Calculated properties

Within HSE06, CaCr2As2 (P-3m1) (remark: not the ground state) is found to have a calculated energy band gap of 0.00 eV.
Mg2SiSe4 (Fd-3m) was studied in HSE12, where its calculated energy band gap equals 1.23 eV.